formula; method; remark; result
vanadium on W's site beside an adatom of H in free-standing monolayer 2H-WSe2; rev-vdW-DF2; "the same atoms are lower as another defect; a lower bound, as the guest's own compounds aren't counted; not checked against measurements"; "W-rich neutral formation energy relative to bcc V for V and gas-phase H2 for H 0.39 eV; Se-rich neutral formation energy relative to bcc V for V and gas-phase H2 for H -1.09 eV"
vanadium on Mo's site beside O on S's site in free-standing monolayer 2H-MoS2; rev-vdW-DF2; not checked against measurements; formation energy when neutral (from bcc V, O2 gas, bcc Mo and α-S) -1.25 eV